Within r2SCAN, monoclinic Sn3SeTe2 (space group C2/m) is found to have a mean atomic volume of 30.6 Å³ per atom.

Within MACE-MPA-0 (machine-learned potential), SnGeSi8 (space group Cm) is found to have a mean atomic volume of 22.1 Å³ per atom.

Within HSE06@PBE, monoclinic SnGe3HfSiN8 (space group Pm) is found to have a theoretical E_gap of 2.72 eV.

Within LDA, the (110) face of antifluorite Na2Te (film thickness 10.2 Å) is found to have an electron affinity χ of 2.42 eV.

Within LDA, Ru (space group Fm-3m) is found to have a DOS near E_F (about ±0.2 eV) of 1.102 states/eV per atom and an average band velocity magnitude at E_F of 6.687 10⁵ m/s.

Within PBE, L12 CuNi3 is found to have a maximum local spin moment of 0.518 μ_B.

monoclinic Al6P3SbAs2 (space group Pm) was studied in r2SCAN, where its m_e* equals 0.30 m0.

Within PBE, a Va_As^{0} center (site 4 of 8) in monoclinic As4P (space group Cm) (supercell of 30 atoms, under phosphorus-rich conditions) (remark: doubtful: it includes the strain energy of another functional's geometry) is found to have a ΔE_f of 1.36 eV.

Within PBEsol, tetragonal Hf3SnO8 (space group I-42m) (remark: doubtful: it includes the strain energy of another functional's geometry) is found to have an excess enthalpy over a mechanical mixture of P42/nmc HfO2 and P42/nmc SnO2 of -7.846 meV per atom.

monoclinic In5GaAl4P10 (space group Pm) was studied in PBE+D3(BJ) (remark: doubtful), where its m_e* equals 0.39 m0.

Within HSE06@PBE, a 2D slab of 4H-CdI2 (thickness of 3 layers) is found to have an electron affinity χ of 3.71 eV.

Within PBEsol, a Va_S^{0} center (site 3 of 4) in trigonal Cd2ZnS2Se (space group P3m1) (36-atom cell, chemical potentials of the pure elements) is found to have a ΔE_f of 2.86 eV.

hexagonal SrAlGe (space group P-6m2) was studied in r2SCAN, where its mean atomic volume equals 25.5 Å³ per atom.

A N_C center (site 5 of 6) in trigonal ZrNb3Si2C6 (space group P3m1) (doped with 4.17% nitrogen) was studied in PBE, where its DOS near E_F (about ±0.4 eV) equals 0.300 states/eV per atom.

The (10-10) surface of wurtzite CdSe (space group P63mc) (11.2 Å film) was studied in PET-OMAD-S (machine-learned potential), where its E_surf equals 0.30 J m-2.

Within PBEsol, a N_O center in alpha-PbO2-type TiO2 (substituted fraction x = 1/16) is found to have a net spin magnetization integrated over the cell of 1 μ_B and a maximum local spin moment of 0.540 μ_B.

Within PBEsol, triclinic Hf2SiGeO8 (space group P-1) is found to have an average distance between Hf and its 6 nearest neighbours of 2.063 Å.

As measured, CaIn2 (P63/mmc) has a = 4.9, c = 7.75 Å (CaIn2 type). Within PBEsol, CaIn2 (space group P63/mmc) is found to have a lattice parameter a of 4.867 Å and a lattice constant c of 7.625 Å.

Within revTPSS, WO2 (space group P21/c) is found to have a theoretical E_gap of 0.00 eV.

Within PBEsol, trigonal Al3InC2O2 (space group P3m1) is found to have a formation energy of -0.83 eV/atom.

Within PBEsol, cubic VB (space group Fm-3m) is found to have a DOS near E_F (about ±0.4 eV) of 0.279 states/eV per atom.

Within MACE-MPA-0 (machine-learned potential), orthorhombic TiNiSi (space group Pnma) is found to have a formation energy of -0.85 eV/atom.

Within LDA, the (11-20) surface of Si2CGe (space group P3m1) (6.8 Å film) is found to have an electron affinity χ of 4.58 eV.

The (110) face of tetragonal GeSe2 (space group I-42d) (film thickness 12.8 Å) was studied in PBE, where its E_surf equals 0.40 J m-2.

The (11-20) surface of Mg3ZnO4 (space group R-3m) (6.0 Å film) was studied in PBE, where its theoretical E_gap equals 1.45 eV.

Within PBE, the (100) surface of Ir2Pd (space group I4/mmm) (6.9 Å film) is found to have an average nearest-neighbour interatomic distance of 2.636 Å, an extent of the slab's atomic coordinates along the surface normal of 5.449 Å and a min. internuclear distance of 2.594 Å.

Within HSE06@PBE, a sheet of PtSeTe is found to have a theoretical E_gap of 1.41 eV.

As measured, TiCo3 (Pm-3m) has a = 3.614 Å (cubic). L12 TiCo3 was studied in PBEsol, where its lattice parameter a equals 3.542 Å.

Within MACE-MPA-0 (machine-learned potential), hexagonal Pd6Si2Ge (space group P-6) is found to have a mean atomic volume of 14.8 Å³ per atom.

monoclinic SnGe2SiO8 (space group Pm) was studied in rVV10 (remark: doubtful: it includes the strain energy of another functional's geometry), where its formation energy equals -1.94 eV/atom.

Within Stillinger-Weber (force field), trigonal Zn3SSeTe (space group P3m1) is found to have an elastic stiffness constant C44 of 29.62 GPa.

Within PET-OMat-S (machine-learned potential), orthorhombic CoPdAs (space group Pnma) is found to have a compression modulus of 165 GPa.